Simulation summary

SOGGA gives the (110) surface of MnP-type IrSi (space group Pnma) (7.0 Å film) a N(E) within ~0.2 eV of E_F of 0.486 states/eV per atom.
r²SCAN gives the (10-11) surface plane of Mn3Ge (space group P63/mmc) (6.0-Å-thick slab) (remark: doubtful) a work function φ of 4.0 eV.
optB86b-vdW predicts that the (110) surface plane of NbNiSn (space group F-43m) (12.6-Å-thick slab) (remark: doubtful: it includes the strain energy of another functional's geometry) has a γ_surf of 1.6 J m-2.
r²SCAN predicts that scheelite-type USiO4 (remark: doubtful) has a N(E) within ~0.4 eV of E_F of 0.352 states/eV per atom and a spin polarisation in the vicinity of the Fermi level of 100 %.
GGA-PBEsol predicts that La2Zn2CdGa2 (space group C2/m) has a N(E) within ~0.4 eV of E_F of 0.594 states/eV per atom, a polycrystalline shear modulus in the Voigt-Reuss-Hill approximation of 32.66 GPa, an E_VRH of 84.16 GPa, an enthalpy of mixing ΔH_mix from the C2/m end members La2Zn3Ga2 and La2Cd3Ga2 of -24.87 meV/atom, a Poisson's ratio (Voigt–Reuss–Hill average) of 0.288 and a polycrystalline longitudinal sound velocity of 3.895 km/s.
rVV10 predicts that FeNiTe (space group P-3m1) has a wavenumber of the lowest-lying optical phonon at the Brillouin zone centre (negative if imaginary) of 66.93 cm-1.
PET-OMat-S (machine-learned potential) gives the (100) surface plane of CoPtPdNi (space group I-4m2) (3.8-Å-thick slab) a γ_surf of 1.8 J m-2.
r²SCAN gives the (110) surface plane of orthorhombic WP (7.0-Å-thick slab) a N(E) within ~0.2 eV of E_F of 0.449 states/eV per atom.